rev-vdW-DF2//r2SCAN+rVV10 gives the reaction C3H7O* → C3H6O + H* at a full inhibitor layer of isopropanol (bound by iPrOH → C3H7O* + ½ H2; 3.8 per nm²) on bare Ru(0001) (1.57 nm² cell) (remark: r2SCAN+rVV10 missed its lab check on layers' densities and losses; a higher saddle may lie on the way) an activation energy of 0.89 eV.
r2SCAN-D4//ωB97X-D3(BJ) predicts that the gas-phase dissociative electron attachment e⁻ + SeMe2 → SeMe + CH3⁻ (remark: not checked against measurements) has a thermochemical threshold at 0 K of 2.57 eV.
ωB97M-V/SMD//B3LYP-D4 with 12 explicit outer waters predicts that aqueous [Y(C6H4O2)(H2O)6]⁺ (square antiprismatic, singlet, ligand bound by 2 phenolic O; ligand, in any protonation state: catecholate) has a sum of IAO charges on the outer-shell water molecules of 0.26 e.
rev-vdW-DF2//r2SCAN+rVV10 predicts that an inhibitor layer of ethanol (bound by EtOH → C2H5O* + ½ H2) on Co(0001) (clean surface) (simulation cell cross-section 1.47 nm²) (remark: r2SCAN+rVV10 missed its lab check on layers' densities and losses) has a ΔE_rxn per added molecule, 0 → 0.7 nm⁻² of -0.83 eV, a ΔE_rxn per added molecule, 0.7 → 1.4 nm⁻² of -0.88 eV, a ΔE_rxn per added molecule, 1.4 → 2 nm⁻² of -0.69 eV, a ΔE_rxn per added molecule, 2 → 2.7 nm⁻² of -0.70 eV, a ΔE_rxn per added molecule, 2.7 → 3.4 nm⁻² of -0.73 eV and a ΔE_rxn per added molecule, 3.4 → 4.1 nm⁻² of -0.85 eV.
transition-state theory on rev-vdW-DF2//r2SCAN+rVV10 (no better than guessing on published processes) predicts that the initial uptake of RuO4 after the inhibitor aniline (100 Pa; a layer with a one-molecule gap in each cell wherever it stays) on clean Cu(111) vs. SiOCH modelled as methylated a-SiO2 with 2.8 Si-CH3/nm² and 1.4 OH/nm² (at 10 Pa precursor) (remark: this method missed its lab check on sticking probabilities; first steps on ideal surfaces, not a film's selectivity; one patch of a glass that a learned potential made; the slab may have a lower form; this approach missed its lab check on selectivity; uptake on Cu(111) is rough; uptake on SiOCH is rough) has a log10(R_Cu(111)/R_SiOCH) for uptake at 150 °C of 13.8, a log10(R_Cu(111)/R_SiOCH) for uptake at 250 °C of 11.9 and a log10(R_Cu(111)/R_SiOCH) for uptake at 350 °C of 10.6.
hybrid DFT (HSE06) predicts that a single water molecule incorporated molecularly or as two hydroxyl groups in amorphous indium gallium zinc oxide (In:Ga:Zn = 2:3:1) (at a site beside a void where it rests at charge 0 as two hydroxyls, with O bonded to Zn at 2.03 Å, In at 2.17 Å, In at 2.49 Å, and O bonded to Zn at 2.00 Å, In at 2.18 Å, In at 2.29 Å) (remark: a learned potential made the glass; not checked against measurements, and a related check on crystals missed; one site in one model) has a total energy of the two-hydroxyl configuration minus that of the molecular configuration of -0.73 eV.
r2SCAN+rVV10 predicts that the etch step *NH + HBr(g) → Br (on 1 Al) + *NH-H (HBr splitting its H-Br bond; once the site has reacted with 1 HBr) on adsorbate-free AlN(10-10) (supercell cross-section 0.93 nm²) (remark: not checked against measurements) has an energy change on adsorption of the intact reactant (negative if bound) of -0.71 eV and an E(product) − E(separated reactants) of -2.31 eV.
vdW-DF2 predicts that Ti(NMe2)4 adsorbed on bare Ir(111) (molecular adsorption, coverage 0.98 nm⁻²) has a shortest adsorbate–surface Ti–Ir distance of 2.84 Å.
scalar-relativistic ωB97M-V gives a two-atom system of uncharged As and Sr in free space (lowest potential curve found, separated-atom asymptote set to zero) (remark: not checked against measurements) an interatomic potential at 0.7 Å of 622.3 eV, an interatomic potential at 0.8 Å of 376.6 eV, an interatomic potential at 0.9 Å of 241.4 eV, an interatomic potential at 1 Å of 160.1 eV, an interatomic potential at 1.1 Å of 107.7 eV and an interatomic potential at 1.2 Å of 72.35 eV.
r2SCAN with HSE06 band edges predicts that Ca_Ti in rutile (TiO2) (optimal growth conditions for doping, Ca at -6.27 eV and Ti at -7.76 eV on a chemical-potential scale where the pure elements are 0) (remark: not checked against measurements) has an E_form at the VBM (q = 0) of 5.05 eV, an E_form at the VBM (q = -2) of 5.29 eV and a defect formation energy at mid-gap of 1.91 eV.
ωB97M-V//ωB97X-D3(BJ) predicts that the precursor complex for gas-phase conversion of SiCl3(CH2CH2CH3) and Si(OSiH3)3 into SiCl2(CH2CH2CH3) and SiCl(OSiH3)3 (doublet; second reactant: a molecular model of an E′ centre, which is a threefold Si with an unpaired electron; surface modeled: silica) (remark: not checked against measurements) has an enthalpy change from the free reactants at 298 K of -25.6 kJ mol⁻¹.
r2SCAN+rVV10 gives an O atom (in Cl3H2HfO3Si; bonded to H and Si; accepting an H bond from O, donating an H bond to O; one of 2 alike) of the adsorbed product of the step Si-O-H* + HfCl4 → Si-O-HfCl3* + HCl (earlier: SiCl4 binds at O-H and loses Cl as HCl, then H2O replaces the grafted group's Cl with OH, releasing HCl (three times)) on α-cristobalite SiO2(101) with 4.9 single silanols per nm² (coverage 0.61 per nm²) (remark: the product may have lower forms) an O–H bond length of 0.98 Å, an O–Si bond length of 1.63 Å, a H···acceptor distance of the hydrogen bond accepted from O of 1.93 Å, a H-to-acceptor separation in the H bond donated to oxygen of 1.71 Å and a height above the topmost non-hydrogen atom of the adsorbate-free surface of 1.2 Å.
one-shot HSE06 on r2SCAN+rVV10 orbitals and geometries predicts that a free-standing (001) film of 5 cation layers cut from antipolar orthorhombic (Pbca) HfO2 (indexed on a 10.0 × 5.2 × 5.0 Å cell, bare) (remark: not checked against measurements) has a surface energy per unit area (mean of both faces) of 1.76 J/m2, an energy difference E − Em (m: bulk monoclinic P21/c phase) of 628.4 meV per cation and an energy of the parent bulk crystal relative to the bulk monoclinic (P21/c) phase of 56.9 meV per cation.
transition-state theory with Eckart tunneling on ωB97M-V//ωB97X-D3(BJ) gives the gas-phase ligand exchange NbH3Cp2 + Al(CH3)3 → NbH2(CH3)Cp2 + AlH(CH3)2 (remark: not checked against measurements) a log10(k∞/cm³ molecule⁻¹ s⁻¹) at 100 °C of -31.8, a log10(k∞/cm³ molecule⁻¹ s⁻¹) at 200 °C of -28.3, a log10(k∞/cm³ molecule⁻¹ s⁻¹) at 300 °C of -26.0 and a log10(k∞/cm³ molecule⁻¹ s⁻¹) at 400 °C of -24.4.
hybrid DFT (HSE06) predicts that O interstitial in a metal–insulator–metal stack of amorphous Al2O3 with W(110) electrodes (located in the electrode at a distance of 3.5 Å from interface #1, areal concentration 8.8×10¹³ cm⁻²) (remark: one site in one model; unstable Bader basins) has a Bader partial charge of O of -1.37 e.
r2SCAN+rVV10//rev-vdW-DF2 gives CH3NC(CH3)N adsorbed on the Cu (111) facet (remark: the same calculation in rev-vdW-DF2 missed its lab check) an E_form (ref. CH4(g), NH3(g), H2(g)) of 3.77 eV.
ωB97X-D3(BJ) predicts that gaseous CH2Br⁻ (singlet, anion of: bromomethyl radical) has a distance from the carbon centre to a ligand hydrogen atom of 1.106 Å, a C–Br distance of 2.081 Å, a θ_Br-C-H of 98 degrees and a H–C–H interatomic angle of 104 degrees.
DFT-PBEsol predicts that ZrBe2 (space group #191) (r2SCAN-relaxed structure) (remark: the lattice has imaginary phonons at 295 K in one or more functionals) has an average Fermi velocity of 4.34 ×10⁵ m/s.
rev-vdW-DF2 predicts that subsurface hydrogen occupying an interstitial position in Pt(111) (14.8 H/nm² adlayer (7 per cell), weakest-bound atom placed in its most stable position at most 2.15 Å beneath the surface, all others adsorbed) has a maximum host-atom displacement induced by all H atoms in the cell of 0.44 Å and a host deformation energy E_def (per cell, all H atoms combined) of 0.53 eV.
rev-vdW-DF2 gives Ti(C2H5)F3* on Al-terminated Al3Ti(110) (remark: this method missed its lab check) a formation energy relative to Ti(s), CH4(g), HF(g) and H2(g) of -5.10 eV.
r2SCAN+rVV10 predicts that Er-substituted wurtzite GaN (41.7% cation-site substitution) (σ = 0, Ga28Er20N48 SQS (one configuration), lowest path found for P reversal of 48 f.u., no constraint on the path) (remark: not checked against measurements) has a ΔEsw (switching barrier) of 55.7 meV per formula unit.
DFT (r2SCAN) predicts that Ir_Si in IrSi (space group #62) (remark: the perfect crystal would probably distort at 0 K; the crystal distorts easily, so it may depend on the cell) has an Ω_rel (supercell size: 96 sites) of 3.5 Å3 and a QTAIM charge of the Ir antisite atom of -0.39 e.
HSE06 on r2SCAN+rVV10 geometries predicts that Y-substituted wurtzite AlN (4.17% cation-site substitution) (σ = 0, Al46Y2N48 SQS (one configuration), lowest path found for P reversal of 48 f.u., no constraint on the path) has a calculated E_gap (at the transition state) of 4.84 eV.
RPBE predicts that pseudomorphic rhodium on nickel (111) (remark: the same calculation in r2SCAN+rVV10 missed its lab check on wetting; the program warned about an electronic state) has a layer 1 addition energy per atom, relative to the equilibrium bulk metal (negative: wets) of 0.28 eV, an areal energy cost of depositing the first monolayer from the bulk metal (negative if favorable) of 0.81 J/m2 and a binding energy per atom of the first monolayer relative to free atoms (positive = bound) of 4.71 eV.
LC-ωPBE-D3(BJ)/SMD//B3LYP-D4 with no outer waters predicts that the exchange equilibrium [SiO2(OH)2]^2- + HF <=> [SiO2F(OH)]^2- + H2O in aqueous medium (remark: not checked against measurements, and ωB97M-V/SMD's mean absolute error on binding constants is 8.1 log units) has a log_10 K (25 °C) of 10.4.
r2SCAN+rVV10 gives perovskite-type CaZrO3 (P21/m film in (001) orientation, strained -2% along both in-plane directions) (remark: not checked against measurements) a strain energy E_strain relative to the zero-stress cell of 53.2 meV per formula unit and an average in-plane stress (tensile positive) of -6.8 GPa.
DFT-PBEsol predicts that P42/nmc-phase Hf0.5Zr0.5O2 whose cation sites are 6.25% V and whose anion sites are 3.12% N (zero stress, one Hf15Zr15V2O62N2 special quasirandom structure (SQS)) (remark: the same calculation in r2SCAN+rVV10 missed its lab check) has a total energy relative to the ferroelectric orthorhombic phase (Pca21) of 21.7 meV per formula unit.
hybrid DFT (HSE06) gives near-interfacial V_O defect with one N atom added, a-HfO2 on a-InGa3Zn2O8 (0.7 Å into the a-InGa3Zn2O8 from interface 1) (remark: one site in one model) a net spin polarization N↑ − N↓ in charge state -1 of 0.00 Bohr magnetons, a shortest bond length of the N atom, to Ga, charge state -1 of 1.884 Å and a q_IAO(N), charge state -1 of -1.18 e.
r2SCAN+rVV10 gives polar orthorhombic (Pca21) ZrO2 with Y on 6.25% of the cation sites and compensating vacancies on 1.56% of the O sites, with the dopants filling adjacent cation planes in turn, normal to the polar phase's c axis (stress-free, Zr30Y2O63 cell, uniform polarization reversal through the tetragonal structure) (remark: this method missed its lab check; real films switch at far lower fields) a forward-switching intrinsic Ec, from the steepest gradient of the energy–polarization path of 5.0 MV/cm and an intrinsic coercive field from the maximum slope of the switching path, backward of 4.9 MV/cm.
rev-vdW-DF2 with spin-orbit coupling predicts that bilayer α-In2Se3 with oppositely polarized layers (tetrahedral sides inward) in AcBbA BcCaB registry (under +2% biaxial strain, stacking listed bottom to top, anions in uppercase) (remark: not checked against measurements; a layer's own planes slip at some shifts, so it may keep its form only by symmetry) has a calculated E_gap of 0.42 eV.
DFT-PBEsol predicts that Ni3B (space group #62) (r²SCAN geometry, c < a < b setting) has an average Fermi velocity of 2.63 ×10⁵ m/s.
B2GP-PLYP-D3(BJ)//ωB97X-D3(BJ) gives the gas-phase electron-impact dissociative ionization H2NCH2CH2NH2 + e⁻ → H⁺ + NH2CHCH2NH2 + 2e⁻ (parent molecule: ethylenediamine) (remark: this method's mean absolute error is over its lab check's limit) a thermochemical threshold at 0 K of 17.32 eV.